Computed values

compound	case	theory	nearest-neighbour distance d_NN of H (neighbour: Sc), charge +1 [Å]	displacement of H from the lattice site in charge state +1 [Å]	nearest-neighbour distance d_NN of H (neighbour: Sc), charge 0 [Å]	displacement of H from the lattice site in charge state 0 [Å]	nearest-neighbour distance d_NN of H (neighbour: Sc), charge -1 [Å]	displacement of H from the lattice site in charge state -1 [Å]
bixbyite Sc2O3	H_O defect	r2SCAN	2.17	0.03	2.08	0.03	2.00	0.29